PBEsol on r²SCAN+rVV10 geometries gives a slab model of the orthorhombic Pca21 HfO2 (111) surface (free-standing, 4 cation layers) (polar c axis, bare surfaces) (remark: not checked against measurements) a polymorph energy of the bulk from which the slab was cut, measured from the monoclinic (P21/c) bulk of 60.0 meV per cation and a vacuum level offset ΔE_vac (positive polar face minus negative polar face) of -1.61 eV.

PBEsol on r²SCAN+rVV10 geometries predicts that a free-standing (010) film of 4 cation layers cut from polar orthorhombic (Pca21) ZrO2 (polar axis c, with 2 × (O replaced by 2 F) on each face per 27 Å² cell) (remark: not checked against measurements) has a polymorph energy of the bulk from which the slab was cut, measured from the monoclinic (P21/c) bulk of 52.3 meV per cation.

r²SCAN on r²SCAN+rVV10 geometries predicts that a free-standing (111) film of 5 cation layers cut from polar orthorhombic (Pca21) Hf0.5Zr0.5O2 (polar axis c, Hf and Zr in alternate planes, with 4 HF taken up on each face per 45 Å² cell) (remark: not checked against measurements) has a polymorph energy of the bulk from which the slab was cut, measured from the monoclinic (P21/c) bulk of 54.6 meV per cation.